{"compound": "K2CoBr2F2", "space_group": "C2/m", "method": "r2SCAN+U", "avg. Bader vol. (K) [Å^3]": 20.4, "avg. Bader vol. (Co) [Å^3]": 11.2, "avg. Bader vol. (Br) [Å^3]": 38.0, "avg. Bader vol. (F) [Å^3]": 15.6}